First-principles data

Calculations on a freestanding sheet of 4H-CdI2 (2 layers) with PBEsol+D3(BJ) yield an ionization potential (IP) of 6.31 eV.
Calculations on SnSiO4 (Cmmm) with PET-OMAD-S (machine-learned potential) yield a cell volume per atom of 9.9 Å³ per atom.
With DFT (PBEsol), we obtain for a neutral Al vacancy in Zr2AlN MAX phase (32-atom cell, from the pure elements) (remark: doubtful: it includes the strain energy of another functional's geometry) an E_form of 3.15 eV.
With DFT (r2SCAN), we obtain for WSn2 (P6222) a volumetric mass density of 12.00 g/cm³, an average nearest-neighbor distance of 2.903 Å, an a-axis length of 5.198 Å, a c-axis lattice parameter of 7.472 Å and a mean separation ⟨d⟩ between tungsten and its 10 closest neighbors of 2.962 Å.
Calculations on HfSi (P63/mmc) with DFT (PBE) yield an average DOS within approximately ±0.2 eV of the Fermi level of 0.327 states/eV per atom.
Calculations on a neutral Si vacancy (site 1 of 3) in Ti2Si3C5 (P3m1) (30-atom cell) with DFT (PBEsol) (remark: doubtful: the moment doesn't fit the electron count, so bands are partly filled on this k-mesh) yield a M_tot per cell of 0.842 μB and a maximum site-projected spin moment of 0.273 μB.
With DFT (r2SCAN), we obtain for Sn substituting for In in InGaAl2N4 (P-42m) (1 in 4) a calculated widest gap in the density of states around E_F of 2.051 eV and a calculated energy gap between occupied and unoccupied states of 0.000 eV.
Calculations on a neutral S vacancy (site 4 of 4) in KInP2S7 (C2) (33-atom cell, from the pure elements) with DFT (PBE) yield an E_form of 0.56 eV.
Calculations on vanadium substituting for Ti in TiWGe2Si2 (F222) (16.7% V) with DFT (PBEsol) yield an a-axis length of 4.718 Å, a b-axis length of 8.367 Å, a c-axis lattice parameter of 8.669 Å, a mean distance between the dopant and its 14 nearest neighbours of 2.832 Å and a relative variation of the volume per atom of -0.476 %.
Calculations on ScInGeSiO7 (P1) with TPSS yield a calculated E_g of 3.61 eV.
With PET-OMat-S (machine-learned potential), we obtain for Pd2Au3 (C2/m) a bulk modulus B_0 of 150 GPa.
With hybrid DFT (HSE06), we obtain for a SnGe2O6(001) slab (C2/c) (10.6 Å film) an EA of 5.66 eV.
With MACE-MPA-0 (machine-learned potential), we obtain for Lu2Si4TaNbO16 (P-4m2) a G_Hill of 93.87 GPa, a polycrystalline Young's modulus (Hill) of 244.0 GPa, a Γ-point frequency of the computational cell's topmost phonon branch of 1037 1/cm and a formation energy referenced to the I-4m2 phases of LuSi2NbO8 and LuSi2TaO8 of 0.052 meV/atom.
Calculations on Zr2N (P42/mnm) with DFT (PBEsol) yield an average DOS within approximately ±0.4 eV of the Fermi level of 0.512 states/eV per atom.
With DFT (PBEsol), we obtain for an In2O3(100) slab (C2/m) (5.8 Å film) a surface formation energy of 0.84 J m⁻².
With MACE-MPA-0 (machine-learned potential), we obtain for a neutral In vacancy (site 2 of 2) in ScInN2 (P2/m) (24-atom cell, from the pure elements) an E_form of 2.37 eV.